DFT results

1. AgBSe2, neutral silver-on-selenium antisite (AgSe) (3-fold site) in a sheet, 32-atom supercell, elemental reference states: HSE06 (remark: doubtful: it includes the strain energy of another functional's geometry) defect formation energy 2.71 eV
2. ordered CuHg2AlTe1.5Se2.5 (Pm, no. 6): PET-OMat-S (machine-learned potential) bulk modulus B0 45 GPa
3. BaTi4O6 (P4/mmm, no. 123), neutral vacancy on the titanium sublattice (VTi) (4-fold site), 33-atom simulation cell: MGGAC electronic density of states near the Fermi level (within about 0.4 eV) 0.345 states/eV per atom
4. D019 WIr3, substitutional silver on the tungsten site (AgW), substitution level 1/6: r2SCAN lattice parameter a 5.506 angstrom, lattice parameter c 4.422 angstrom, avg. dopant–NN distance (12 neighbors) 2.782 angstrom, relative variation of the volume per atom 0.486 %
5. BaCuBi(100) slab (I4_1md, no. 109), d_slab = 9.4 Å: PBEsol surface energy γ 0.73 J m⁻²
6. ordered AgSn0.5Si0.5Te2 (Fmm2, no. 42), neutral interstitial tin (Sn_i), 32-atom supercell, elemental reference states: r2SCAN defect formation energy 1.12 eV
7. Ba2CuTeO6 (I4/mmm, no. 139), substitutional selenium on the tellurium site (SeTe), substitution level 1/4: PBEsol (remark: doubtful: the moment doesn't fit the electron count, so bands are partly filled on this k-mesh) electronic density of states near the Fermi level (within about 0.4 eV) 0.320 states/eV per atom, spin polarization near EF -26.10 %, net spin magnetization integrated over the cell 3.321 Bohr magnetons, maximum local spin moment 0.540 Bohr magnetons
8. Ti3Co2Cu3 (P-62m, no. 189): WC electronic density of states near the Fermi level (within about 0.2 eV) 0.648 states/eV per atom